vdW-DF2 run on MnRhSb (F-43m), (110) surface, 8.5 Å film (remark: doubtful: it includes the strain energy of another functional's geometry) finished: surface energy = 0.93 J/m2
GGA-PBEsol run on LaPbO2Cl (P21/m), (010) surface plane, 8.2 Å thick film finished: surface energy = 0.55 J/m2
r²SCAN run on AgCuSb (I4/mmm), (100) surface, 8.3 Å film finished: surface energy = 0.74 J/m2
PET-OMAD-S (machine-learned potential) run on MoCu (P4/mmm), (110) surface plane, 5.4 Å thick film finished: surface energy = 2.72 J/m2
LDA run on WCo2Pt (I-4m2), (100) surface plane, 3.7 Å thick film (remark: doubtful: it includes the strain energy of another functional's geometry) finished: surface energy = 3.52 J/m2
r²SCAN run on Ge5S2Se2Te (Cm), (010) surface plane, 3.9 Å thick film (remark: doubtful: it includes the strain energy of another functional's geometry) finished: surface energy = 0.12 J/m2
SevenNet-0+D3(BJ) (machine-learned potential) run on Mo3Zn2N (P4132), (001) surface plane, 5.0 Å thick film finished: surface energy = 2.82 J/m2
GGA-PBEsol run on rutile tin dioxide, (101) surface plane, 8.0 Å thick film finished: surface energy = 1.58 J/m2
HSE run on Pt7Au2 (P-31m), (0001) surface plane, 13.7 Å thick film (remark: doubtful: it includes the strain energy of another functional's geometry) finished: surface energy = 1.49 J/m2
MS1 run on KAuCl2 (P63/mmc), (11-20) surface plane, 5.0 Å thick film (remark: doubtful: it includes the strain energy of another functional's geometry) finished: surface energy = 0.09 J/m2
MACE-MPA-0 (machine-learned potential) run on RuCo2Al3 (P4/mmm), (110) surface plane, 4.1 Å thick film finished: surface energy = 2.12 J/m2
r²SCAN run on InAlPAs (Pmn21), (100) surface plane, 6.1 Å thick film finished: surface energy = 0.83 J/m2
HSE12 run on rock-salt yttrium antimonide (Fm-3m), (001) surface plane, 9.2 Å thick film (remark: doubtful: it includes the strain energy of another functional's geometry) finished: surface energy = 0.60 J/m2
SevenNet-l3i5 (machine-learned potential) run on Ca2ZrO4 (Pbam), (100) surface, 8.5 Å film finished: surface energy = 1.24 J/m2
PET-OMAD-S (machine-learned potential) run on Ti2Sn (P63/mmc), (10-10) surface plane, 8.1 Å thick film finished: surface energy = 1.77 J/m2
EAM (force field) run on TaW2Mo (Imm2), (010) surface, 6.7 Å film finished: surface energy = 2.33 J/m2
r2SCAN+SOC run on BaMg2Au (Cmcm), (001) surface plane, 16.8 Å thick film (remark: doubtful: it includes the strain energy of another functional's geometry) finished: surface energy = 0.69 J/m2
PET-OMat-S (machine-learned potential) run on Y4Sc3 (I4/mmm), (101) surface, 10.2 Å film finished: surface energy = 0.95 J/m2
HISS run on Sc3Ru2Al (P4/mmm), (101) surface plane, 6.1 Å thick film (remark: doubtful: it includes the strain energy of another functional's geometry) finished: surface energy = 2.14 J/m2
BEEF-vdW run on Nb5TiC6 (C2/m), (010) surface plane, 4.7 Å thick film (remark: doubtful: it includes the strain energy of another functional's geometry) finished: surface energy = 3.38 J/m2
r2SCAN-L run on ScPtGe (Pnma), (001) surface plane, 14.8 Å thick film (remark: doubtful: it includes the strain energy of another functional's geometry) finished: surface energy = 1.65 J/m2
r²SCAN run on Ta2W2Mo (R-3m), (10-11) surface plane, 11.3 Å thick film finished: surface energy = 3.70 J/m2
GGA-PBEsol run on Hf4RhPd (Cmmm), (010) surface, 10.5 Å film finished: surface energy = 2.60 J/m2
GAM run on Cs2Pb2STe2 (C2/m), (010) surface plane, 5.2 Å thick film (remark: doubtful: it includes the strain energy of another functional's geometry) finished: surface energy = 0.13 J/m2
PBEsol+D3(BJ) run on SrSbAsO6 (P312), (11-20) surface, 7.7 Å film (remark: doubtful: it includes the strain energy of another functional's geometry) finished: surface energy = 1.39 J/m2
PET-MAD-S 1.6 (machine-learned potential) run on α-cristobalite silica, (001) surface plane, 12.3 Å thick film finished: surface energy = 2.17 J/m2; vs lab value: SiO2 (amorphous): mean surface energy 0.27 J/m² (surface enthalpy)
GGA-PBEsol run on Y4ZnAl3 (P4/mmm), (110) surface plane, 10.0 Å thick film finished: surface energy = 1.21 J/m2
GGA-PBEsol run on CaIr2B2 (Fddd), (010) surface plane, 6.9 Å thick film finished: surface energy = 2.11 J/m2
TM run on BeHgS2 (Pmn21), (010) surface, 7.6 Å film (remark: doubtful: it includes the strain energy of another functional's geometry) finished: surface energy = 0.34 J/m2
BLYP run on CoPd2 (Immm), (001) surface plane, 12.1 Å thick film (remark: doubtful: it includes the strain energy of another functional's geometry) finished: surface energy = 1.10 J/m2
SevenNet-l3i5 (machine-learned potential) run on CuAlSTe (Cc), (010) surface plane, 7.9 Å thick film finished: surface energy = 0.33 J/m2
LDA run on GaB2As2Sb (Imm2), (100) surface plane, 3.5 Å thick film (remark: doubtful: it includes the strain energy of another functional's geometry) finished: surface energy = 0.75 J/m2